According to r2SCAN with independent particles and HSE06's gap, at long wavelengths, rhombohedral ScSe₃TlZn in R3m (gap: HSE06, wavelength: 589, thickness: 500) has an independent-particle refractive index in the long-wavelength limit of 2.78 and an IPA birefringence Δn(0) in the static limit of 0.116.

According to r2SCAN with independent particles and HSE06's gap, at long wavelengths, triclinic CuLi₁₁Nb₄O₄₈Te₈Zr₄ in P1 (gap: HSE06, wavelength: 589, thickness: 500) has an independent-particle refractive index in the long-wavelength limit of 2.04 and an IPA birefringence Δn(0) in the static limit of 0.031.

At the r2SCAN with independent particles and HSE06's gap, at long wavelengths level, antifluorite lithium oxide (gap: HSE06, wavelength: 589, thickness: 500) shows an independent-particle refractive index in the long-wavelength limit of 1.61 and an IPA birefringence Δn(0) in the static limit of 0.000. Experiment gives it a refractive index of 1.644 (at 589.3 nm, 293 K).

According to r2SCAN with independent particles and HSE06's gap, at long wavelengths, trigonal As₃O₁₂SbSr₂ in P3̄1m (gap: HSE06, wavelength: 589, thickness: 500) has an independent-particle refractive index in the long-wavelength limit of 1.78 and an IPA birefringence Δn(0) in the static limit of 0.044.

At the r2SCAN with independent particles and HSE06's gap, at long wavelengths level, LiSr4BiTe3 in Pbcm (gap: HSE06, wavelength: 589, thickness: 500) shows an independent-particle refractive index in the long-wavelength limit of 2.52 and an IPA birefringence Δn(0) in the static limit of 0.020.

According to r2SCAN+rVV10 with independent particles and HSE06's gap, at long wavelengths, trigonal Mg₃S₄V in P3̄m1 (gap: HSE06, wavelength: 589, thickness: 500) has an independent-particle refractive index in the long-wavelength limit of 2.30 and an IPA birefringence Δn(0) in the static limit of 0.018.

At the r2SCAN with independent particles and HSE06's gap, at long wavelengths level, Na2Li2Sr2CaSi2N6 in Cm (gap: HSE06, wavelength: 589, thickness: 500) shows an independent-particle refractive index in the long-wavelength limit of 2.08 and an IPA birefringence Δn(0) in the static limit of 0.076.

According to r2SCAN with independent particles and HSE06's gap, at long wavelengths, CsNd2CuSe4 in Cmcm (gap: HSE06, wavelength: 589, thickness: 500) has an independent-particle refractive index in the long-wavelength limit of 2.49 and an IPA birefringence Δn(0) in the static limit of 0.132.